Calculated properties

crystal, system, functional, remark, result
"amorphous multicomponent oxide with In, Ga and Zn cations in a mole ratio of 2:1:1", "O atom (bonded to 2 In, 1 Ga and 1 Zn; 3.85 Å from the defect) at an O vacancy holding one H (charge +1; as H on metal; the missing O was bonded to 3 In and 1 Zn; nearest metals In at 2.0 Å, Zn at 2.0 Å, In at 2.3 Å, In at 2.4 Å and Ga at 3.2 Å)", r2SCAN meta-GGA, such values missed their lab check; a learned potential made the glass, quadrupole coupling C_Q of ¹⁷O -2.74 MHz; field-gradient asymmetry η 0.75
InGaZnO4 in the amorphous phase, "O atom (bonded to 2 Ga and 1 Zn; 3.20 Å from the defect) at an O vacancy with one H 2.1 Å away (charge -1; as H on metal; the missing O was bonded to 1 Ga and 2 Zn; the metals nearest to the vacant site are Zn at 1.4 Å, Ga at 1.6 Å, Zn at 2.8 Å, Zn at 3.4 Å and Zn at 3.6 Å)", LAK on r²SCAN geometries, "such values missed their lab check; a learned potential made the glass; metals trap two of the electrons, and in HSE06 such forms are almost never as stable as charge +1", quadrupole coupling C_Q of ¹⁷O 4.15 MHz
"amorphous multicomponent oxide with In, Ga and Zn cations in a mole ratio of 1:4:1", "O atom (bonded to 3 In and 1 Ga; 2.65 Å from the defect) at an O vacancy holding one H (charge -1; as H on metal; the missing O was bonded to 2 Ga; nearest metals Ga at 1.9 Å, Ga at 2.3 Å, Zn at 2.6 Å, Ga at 2.9 Å and Zn at 3.0 Å)", r2SCAN meta-GGA, "such values missed their lab check; a learned potential made the glass; metals trap two of the electrons, and in HSE06 such forms are almost never as stable as charge +1", quadrupole coupling C_Q of ¹⁷O 2.14 MHz; field-gradient asymmetry η 0.70
a-In-Ga-O (cation ratio In:Ga = 3:1), "O atom (neighbours Ga at 1.93 Å (which has 4 O), In at 2.20 Å (5 O), In at 2.37 Å (5 O), In at 2.42 Å (6 O); 3.18 Å from the defect) at an O vacancy (charge 0; the missing O was bonded to 2 In and 2 Ga; nearest metals Ga at 1.7 Å, In at 2.3 Å, Ga at 2.4 Å, In at 2.5 Å and Ga at 3.5 Å)", HSE06 on r²SCAN geometries, such values missed their lab check; a learned potential made the glass; the structure isn't a minimum in HSE06; it may ionize in a larger cell, quadrupole coupling C_Q of ¹⁷O 2.92 MHz; field-gradient asymmetry η 0.79
"amorphous multicomponent oxide with In, Ga and Zn cations in a mole ratio of 4:1:1", "O atom (bonded to 2 In and 1 Zn at 1.94 to 2.13 Å), quenched structure 5, no defects", r²SCAN with semicore states, "such values missed their lab check; a learned potential made the glass; the sign means little, as η is near 1", quadrupole coupling C_Q of ¹⁷O 4.82 MHz
"amorphous multicomponent oxide with In, Ga and Zn cations in a mole ratio of 1:3:6", "O atom (bonded to 2 In and 2 Zn; 3.38 Å from the defect) at an O vacancy (charge +2; the missing O was bonded to 1 Ga and 3 Zn; nearest metals Zn at 2.0 Å, Zn at 2.0 Å, Ga at 2.2 Å, Zn at 2.8 Å and Ga at 3.0 Å)", LAK on r²SCAN geometries, such values missed their lab check; a learned potential made the glass; includes a lasting rearrangement of the glass, quadrupole coupling C_Q of ¹⁷O 1.23 MHz
"amorphous multicomponent oxide with In, Ga and Zn cations in a mole ratio of 10:1:1", "O atom (bonded to 2 In and 1 Ga at 1.80 to 2.10 Å), quenched structure 6, no defects", LAK on r²SCAN geometries, such values missed their lab check; a learned potential made the glass, quadrupole coupling C_Q of ¹⁷O 4.84 MHz
a-Ga-Zn-O (cation ratio Ga:Zn = 1:2), "O atom (neighbours Zn at 1.94 Å (which has 3 O), Ga at 1.95 Å (4 O), Zn at 2.02 Å (4 O), Zn at 2.14 Å (5 O); 3.47 Å from the defect) at an O vacancy (charge +2; the missing O was bonded to 1 Ga and 3 Zn; nearest metals Zn at 2.3 Å, Zn at 2.4 Å, Zn at 2.7 Å, Ga at 3.0 Å and Ga at 3.5 Å)", LAK on r²SCAN geometries, such values missed their lab check; a learned potential made the glass, quadrupole coupling C_Q of ¹⁷O 3.19 MHz; field-gradient asymmetry η 0.24
Ga2O3 in the amorphous phase, "O atom (bonded to 3 Ga; 3.30 Å from the defect) (the lower in coupling of 2 such) at interstitial H (charge -1; as H on metal; nearest metals Ga at 1.6 Å, Ga at 2.8 Å, Ga at 2.9 Å, Ga at 3.0 Å and Ga at 3.2 Å)", LAK on r²SCAN geometries, such values missed their lab check; a learned potential made the glass; usually not the lowest form at this charge, quadrupole coupling C_Q of ¹⁷O 4.96 MHz
a-Ga-Zn-O (cation ratio Ga:Zn = 2:1), "O atom (bonded to 2 Ga and 1 Zn; 3.85 Å from the defect) (the lower in coupling of 2 such) at interstitial H (charge +1; as a hydroxyl; nearest metals Zn at 2.4 Å, Zn at 2.5 Å, Ga at 2.6 Å, Zn at 2.7 Å and Ga at 3.0 Å)", r2SCAN meta-GGA, "such values missed their lab check; a learned potential made the glass; includes a lasting rearrangement of the glass; the sign means little, as η is near 1", quadrupole coupling C_Q of ¹⁷O -2.90 MHz; field-gradient asymmetry η 0.91
a-Ga-Zn-O (cation ratio Ga:Zn = 1:5), "O atom (bonded to 1 Ga and 2 Zn; 3.26 Å from the defect) at an O vacancy (charge +2; the missing O was bonded to 1 Ga and 3 Zn; nearest metals Ga at 2.0 Å, Zn at 2.1 Å, Zn at 2.6 Å, Zn at 2.7 Å and Ga at 3.2 Å)", HSE06 on r²SCAN geometries, such values missed their lab check; a learned potential made the glass, quadrupole coupling C_Q of ¹⁷O 6.19 MHz
a-In-Zn-O (cation ratio In:Zn = 1:3), "O atom (bonded to 4 Zn; 3.13 Å from the defect) at an O vacancy with one H 4.1 Å away (charge -1; as H on metal; the missing O was bonded to 1 In and 3 Zn; the metals nearest to the vacant site are In at 1.4 Å, Zn at 1.8 Å, Zn at 2.1 Å, Zn at 2.7 Å and Zn at 3.3 Å)", r2SCAN meta-GGA, "such values missed their lab check; a learned potential made the glass; it may ionize in a larger cell; metals trap two of the electrons, and in HSE06 such forms are almost never as stable as charge +1", quadrupole coupling C_Q of ¹⁷O -2.21 MHz; field-gradient asymmetry η 0.18
amorphous In-Ga oxide (In:Ga = 1:1), "O atom (bonded to 2 In and 1 Ga; 2.90 Å from the defect) at interstitial H (charge -1; as H on metal; nearest metals In at 1.8 Å, In at 2.1 Å, Ga at 2.7 Å, In at 3.2 Å and Ga at 3.4 Å)", HSE06 on r²SCAN geometries, such values missed their lab check; a learned potential made the glass; usually not the lowest form at this charge; includes a lasting rearrangement of the glass, quadrupole coupling C_Q of ¹⁷O 5.07 MHz
"amorphous multicomponent oxide with In, Ga and Zn cations in a mole ratio of 2:3:1", "O atom (bonded to 3 Ga at 1.82 to 1.96 Å), quenched structure 5, no defects", r²SCAN with semicore states, such values missed their lab check; a learned potential made the glass, quadrupole coupling C_Q of ¹⁷O 4.28 MHz
a-In-Ga-O (cation ratio In:Ga = 1:5), "O atom (bonded to 1 In and 2 Ga; 3.09 Å from the defect) at interstitial H (charge +1; as a hydroxyl; nearest metals Ga at 2.5 Å, Ga at 2.6 Å, In at 2.8 Å, Ga at 2.8 Å and Ga at 2.8 Å)", HSE06 on r²SCAN geometries, such values missed their lab check; a learned potential made the glass; includes a lasting rearrangement of the glass, quadrupole coupling C_Q of ¹⁷O 6.24 MHz
"amorphous multicomponent oxide with In, Ga and Zn cations in a mole ratio of 1:3:2", "O atom (bonded to 2 In and 1 Ga; 3.02 Å from the defect) at an O vacancy (charge +2; the missing O was bonded to 1 In and 2 Ga; nearest metals In at 2.2 Å, Ga at 2.4 Å, Ga at 2.8 Å, Ga at 2.9 Å and Zn at 3.0 Å)", LAK on r²SCAN geometries, such values missed their lab check; a learned potential made the glass, quadrupole coupling C_Q of ¹⁷O 4.14 MHz
a-In-Ga-O (cation ratio In:Ga = 1:2), "O atom (bonded to 1 In and 2 Ga at 1.86 to 2.06 Å), quenched structure 4, no defects", LAK on r²SCAN geometries, such values missed their lab check; a learned potential made the glass, quadrupole coupling C_Q of ¹⁷O 4.10 MHz
a-In-Zn-O (cation ratio In:Zn = 1:2), "O atom (bonded to 1 In and 3 Zn; 3.32 Å from the defect) at interstitial H (charge +1; as a hydroxyl; nearest metals Zn at 2.3 Å, In at 2.5 Å, In at 2.6 Å, In at 2.8 Å and In at 2.9 Å)", LAK on r²SCAN geometries, such values missed their lab check; a learned potential made the glass, quadrupole coupling C_Q of ¹⁷O -2.01 MHz
"amorphous multicomponent oxide with In, Ga and Zn cations in a mole ratio of 3:1:1", "O atom (bonded to 2 In and 2 Zn; 3.87 Å from the defect) at interstitial H (charge +1; as a hydroxyl; nearest metals In at 2.5 Å, Ga at 2.6 Å, In at 2.7 Å, In at 2.7 Å and In at 2.7 Å)", HSE06 on r²SCAN geometries, such values missed their lab check; a learned potential made the glass, quadrupole coupling C_Q of ¹⁷O 2.64 MHz
a-In-Ga-O (cation ratio In:Ga = 2:1), "O atom (bonded to 3 In and 1 Ga at 2.00 to 2.31 Å), quenched structure 3, no defects", LAK on r²SCAN geometries, such values missed their lab check; a learned potential made the glass, quadrupole coupling C_Q of ¹⁷O -1.59 MHz
a-Ga-Zn-O (cation ratio Ga:Zn = 1:1), "O atom (bonded to 1 Ga and 2 Zn; 2.98 Å from the defect) at interstitial H (charge -1; as a hydroxyl; nearest metals Zn at 2.2 Å, Zn at 2.3 Å, Zn at 2.4 Å, Zn at 2.5 Å and Zn at 2.8 Å)", LAK on r²SCAN geometries, such values missed their lab check; a learned potential made the glass; metals trap two of the electrons; includes a lasting rearrangement of the glass, quadrupole coupling C_Q of ¹⁷O 4.93 MHz
"amorphous multicomponent oxide with In, Ga and Zn cations in a mole ratio of 2:1:3", "O atom (bonded to 4 Zn; 3.68 Å from the defect) at an O vacancy holding two H (charge +2; as one H on metal and a hydroxyl; the missing O was bonded to 4 In; nearest metals In at 2.2 Å, In at 2.2 Å, In at 2.5 Å, Zn at 3.0 Å and In at 3.1 Å)", r2SCAN meta-GGA, such values missed their lab check; a learned potential made the glass; includes a lasting rearrangement of the glass, quadrupole coupling C_Q of ¹⁷O 2.78 MHz; field-gradient asymmetry η 0.69
amorphous In-Zn oxide (In:Zn = 1:5), "O atom (bonded to 1 In and 3 Zn; 2.79 Å from the defect) at interstitial H (charge +1; as a hydroxyl; nearest metals Zn at 2.3 Å, Zn at 2.4 Å, Zn at 2.5 Å, Zn at 2.5 Å and Zn at 2.8 Å)", r2SCAN meta-GGA, such values missed their lab check; a learned potential made the glass, quadrupole coupling C_Q of ¹⁷O -1.80 MHz; field-gradient asymmetry η 0.41
"amorphous multicomponent oxide with In, Ga and Zn cations in a mole ratio of 4:2:3", "O atom (bonded to 3 In and 1 Zn; 3.58 Å from the defect) at an O vacancy (charge 0; the missing O was bonded to 1 In, 1 Ga and 2 Zn; nearest metals Ga at 1.5 Å, Zn at 1.7 Å, Zn at 2.1 Å, In at 2.4 Å and Zn at 3.4 Å)", r2SCAN meta-GGA, such values missed their lab check; a learned potential made the glass, quadrupole coupling C_Q of ¹⁷O -2.19 MHz; field-gradient asymmetry η 0.73
"amorphous multicomponent oxide with In, Ga and Zn cations in a mole ratio of 3:2:1", "O atom (bonded to 2 In and 2 Ga; 3.11 Å from the defect) at an O vacancy holding one H (charge -1; as H on metal; the missing O was bonded to 1 In, 1 Ga and 1 Zn; nearest metals Zn at 1.9 Å, Ga at 1.9 Å, In at 2.2 Å, Ga at 3.2 Å and In at 3.7 Å)", HSE06 on r²SCAN geometries, "such values missed their lab check; a learned potential made the glass; metals trap two of the electrons, and in HSE06 such forms are almost never as stable as charge +1", quadrupole coupling C_Q of ¹⁷O 2.20 MHz
amorphous In-Zn oxide (In:Zn = 2:1), "O atom (bonded to 3 In and 1 Zn at 2.13 to 2.32 Å), defect-free, quenched sample 5", r²SCAN with semicore states, such values missed their lab check; a learned potential made the glass, quadrupole coupling C_Q of ¹⁷O 4.48 MHz
a-In-Zn-O (cation ratio In:Zn = 5:1), "O atom (bonded to 3 In and 1 Zn; to 3 In without the defect; 2.70 Å from the defect) at an O vacancy (charge +2; the missing O was bonded to 2 In and 2 Zn; nearest metals Zn at 2.3 Å, In at 2.4 Å, In at 2.4 Å, Zn at 2.7 Å and In at 3.8 Å)", LAK on r²SCAN geometries, such values missed their lab check; a learned potential made the glass, quadrupole coupling C_Q of ¹⁷O -2.27 MHz
"amorphous multicomponent oxide with In, Ga and Zn cations in a mole ratio of 1:1:4", "O atom (bonded to 2 In and 2 Zn; 3.92 Å from the defect) at an O vacancy with one H 3.8 Å away (charge -1; as H on metal; the missing O was bonded to 1 In, 1 Ga and 2 Zn; the metals nearest to the vacant site are Zn at 1.6 Å, In at 1.6 Å, Zn at 2.1 Å, Zn at 2.4 Å and Ga at 2.9 Å)", r2SCAN meta-GGA, "such values missed their lab check; a learned potential made the glass; it may ionize in a larger cell; metals trap two of the electrons, and in HSE06 such forms are almost never as stable as charge +1", quadrupole coupling C_Q of ¹⁷O -4.13 MHz; field-gradient asymmetry η 0.79
"amorphous multicomponent oxide with In, Ga and Zn cations in a mole ratio of 2:1:2", "O atom (bonded to 3 In and 1 Zn; 2.45 Å from the defect) at an O vacancy with one H 2.1 Å away (charge -1; as H on metal; the missing O was bonded to 3 In and 1 Zn; the metals nearest to the vacant site are Zn at 1.7 Å, In at 1.7 Å, In at 2.1 Å, In at 2.6 Å and Zn at 3.6 Å)", HSE06 on r²SCAN geometries, "such values missed their lab check; a learned potential made the glass; it may ionize in a larger cell; metals trap two of the electrons, and in HSE06 such forms are almost never as stable as charge +1", quadrupole coupling C_Q of ¹⁷O -2.47 MHz
"amorphous multicomponent oxide with In, Ga and Zn cations in a mole ratio of 1:2:1", "O atom (bonded to 2 Ga and 1 Zn at 1.83 to 2.04 Å), quenched structure 5, no defects", r²SCAN with semicore states, such values missed their lab check; a learned potential made the glass, quadrupole coupling C_Q of ¹⁷O 4.96 MHz
amorphous In-Ga-Zn oxide (In:Ga:Zn = 5:1:3), "O atom (bonded to 3 In and 1 Zn; 3.19 Å from the defect) at an O vacancy with one H 3.7 Å away (charge +1; as H on metal; the missing O was bonded to 3 In and 1 Zn; the metals nearest to the vacant site are Zn at 1.6 Å, In at 2.1 Å, In at 2.6 Å, Zn at 3.0 Å and In at 3.0 Å)", r2SCAN meta-GGA, such values missed their lab check; a learned potential made the glass, quadrupole coupling C_Q of ¹⁷O 1.83 MHz; field-gradient asymmetry η 0.67
a-Ga-Zn-O (cation ratio Ga:Zn = 5:1), "O atom (bonded to 3 Ga; to 2 Ga and 1 Zn without the defect; 3.01 Å from the defect) at an O vacancy (charge +2; the missing O was bonded to 3 Ga; nearest metals Ga at 2.6 Å, Ga at 2.7 Å, Ga at 2.8 Å, Ga at 3.0 Å and Ga at 3.4 Å)", LAK on r²SCAN geometries, such values missed their lab check; a learned potential made the glass, quadrupole coupling C_Q of ¹⁷O 4.10 MHz